Calculated properties

MACE-MPA-0 (machine-learned potential) predicts that In3PAs2 (P4/mmm) has a ΔHf of 0.22 eV per atom.

DFT (r2SCAN) gives FeCo4Ga3 (Pmmm) (remark: doubtful) a magnetic moment of 0.72 μB per atom.

DFT (PBEsol) gives SrLaCu2Ge12 (I4/mmm) (+1% biaxial strain in the (100) plane) a calculated E_gap of 0.00 eV.

HSEsol gives AlCoNiCu (Pmmm) (remark: doubtful) a volume per atom of 11.6 Å³/atom.

hybrid DFT (HSE06) gives BaSrInSbO6 (F-43m) (remark: doubtful: it includes the strain energy of another functional's geometry) a ΔHf of -2.23 eV per atom.

hybrid DFT (HSE06) predicts that CdHfF6 (Fm-3m) has a 50th-percentile optical transition energy of 14.85 eV.

DFT (PBEsol) predicts that FrKMnF5 (Pmmm) has a max. atomic spin moment ms of 3.280 Bohr magnetons.

r2SCAN+D3(BJ) gives C2As4O4Se3 (C2/c) a D_calc of 3.857 g/cm3, an average nearest-neighbor distance of 1.818 Å, an a-axis lattice constant of 14.75 Å, a lattice constant b of 9.996 Å, a cell length c of 8.634 Å and a lattice parameter β (conventional cell) of 122.3 °.